Simulation summary

Formula  System  Method  Remark  Result
surface step Ru(CH2CHCHCH2)(CO)3* + O* → Ru(CH2CHCHCH)(CO)3* + OH* on an Ru(0001) slab carrying 10.1 preadsorbed O atoms per nm²  1.59 nm² cell  rev-vdW-DF2  -  length of the breaking C-H bond in the transition state 1.36 Å; dTS(H-O), forming bond 1.30 Å; absolute value of the transition-state imaginary frequency, frozen slab 1010 cm-1; net charge on the adsorbate at the saddle point (Bader partitioning) -0.34 e; ZPE(TS) − ZPE(reactant state) -0.20 eV
reaction Mo(CH2CHCH2)Cp(CO)2* + O* → Mo(CH2CHCH)Cp(CO)2* + OH* on Mo(110) precovered with 9.1 O per nm²  1.75 nm² cell  rev-vdW-DF2  the layer rearranges into a higher form than its reference, and a lower one may exist  length of the breaking C-H bond in the transition state 1.52 Å; dTS(H-O), forming bond 1.22 Å; absolute value of the transition-state imaginary frequency, frozen slab 1534 cm-1; net charge on the adsorbate at the saddle point (Bader partitioning) -3.05 e; ZPE(TS) − ZPE(reactant state) -0.11 eV
elementary reaction cyclo[C(CH2)CHCCHCH]_ads → cyclo[C(CH2)CCCHCH]_ads + H_ads over Al-terminated D023-type ZrAl3(110)  -  rev-vdW-DF2  -  length of the breaking C-H bond in the transition state 1.73 Å; absolute value of the transition-state imaginary frequency, frozen slab 966 cm-1; net charge on the adsorbate at the saddle point (Bader partitioning) -3.04 e; ZPE(TS) − ZPE(reactant state) -0.15 eV
the reaction Rh(EtCp)(chd)* → Rh(cyclo[CH2CHCHCHCHCH])(EtCp)* + H* on Rh(111) precovered with 5.7 NH per nm²  1.57 nm² cell, chd: 1,3-cyclohexadiene  rev-vdW-DF2  -  length of the breaking C-H bond in the transition state 1.76 Å; absolute value of the transition-state imaginary frequency, frozen slab 661 cm-1; net charge on the adsorbate at the saddle point (Bader partitioning) 0.19 e; ZPE(TS) − ZPE(reactant state) -0.19 eV
the reaction Ir(CH2CHCH2)(CO)3* + O* → Ir(CH2CHCH)(CO)3* + OH* on Ir(100)  -  rev-vdW-DF2  -  length of the breaking C-H bond in the transition state 1.37 Å; dTS(H-O), forming bond 1.26 Å; absolute value of the transition-state imaginary frequency, frozen slab 1458 cm-1; net charge on the adsorbate at the saddle point (Bader partitioning) -0.86 e; ZPE(TS) − ZPE(reactant state) -0.16 eV
CH3NCH2* → CH2NCH2* + H* on Pt(111)  -  rev-vdW-DF2  -  length of the breaking C-H bond in the transition state 1.56 Å; absolute value of the transition-state imaginary frequency, frozen slab 724 cm-1; net charge on the adsorbate at the saddle point (Bader partitioning) 0.04 e; ZPE(TS) − ZPE(reactant state) -0.16 eV
reaction Ti(N(CH3)2)3(Cp)* → Ti(CH3NCH2)(N(CH3)2)2(Cp)* + H* on Si-terminated C54-TiSi2(111) precovered with 8.8 Si per nm²  1.82 nm² cell  rev-vdW-DF2  the barrier may be too high, as the path starts above the reactants' lowest state; the search may have missed a lower arrangement of the layer  length of the breaking C-H bond in the transition state 1.66 Å; absolute value of the transition-state imaginary frequency, frozen slab 312 cm-1; net charge on the adsorbate at the saddle point (Bader partitioning) 0.01 e; ZPE(TS) − ZPE(reactant state) -0.18 eV